{"formula": "amorphous HfO2 surface bearing 6.7 OH groups per nm²", "case": "reaction [C4H4N]* + Hf(NMe2)4 → NMe2* + [C4H4N]Hf(NMe2)3 (Hf(NMe2)4 = tetrakis(dimethylamido)hafnium) at a full inhibitor layer of pyrrole (bound by pyrrole + OH* → C4H4N* + H2O; 3.3 per nm²), less one molecule per cell,, 1.19 nm² supercell, gas pressure 10 Pa", "xc": "transition-state theory on HSE06-D3(BJ)//r2SCAN+rVV10", "remark": "not checked against measurements; from a constrained structure, not a true saddle; one patch of a glass that a learned potential made; the products lie above the transition state; with estimated vibrations", "log10 of the net turnover frequency in s⁻¹ at 150 °C, neglecting competing reactions": -2.2, "log10 of the net turnover frequency in s⁻¹ at 250 °C, neglecting competing reactions": -2.5, "log10 of the net turnover frequency in s⁻¹ at 350 °C, neglecting competing reactions": -3.1}
{"formula": "clean Ru(0001)", "case": "reaction C6H9* + H2O → BuCCH + OH* at a full inhibitor layer of 1-hexyne (bound by BuCCH → C6H9* + ½ H2; 6.3 per nm²), 1.57 nm² supercell, gas pressure 10 Pa", "xc": "transition-state theory on rev-vdW-DF2//r2SCAN+rVV10", "remark": "r2SCAN+rVV10 missed its lab check on layers' densities and losses; a higher saddle may lie on the way; a lower path may exist; other bonds change too; the loss may only thin the layer", "log10 of the net turnover frequency in s⁻¹ at 150 °C, neglecting competing reactions": -16.5, "log10 of the net turnover frequency in s⁻¹ at 250 °C, neglecting competing reactions": -11.6, "log10 of the net turnover frequency in s⁻¹ at 350 °C, neglecting competing reactions": -8.7, "log10 of the net turnover frequency in s⁻¹ at 450 °C, neglecting competing reactions": -7.2}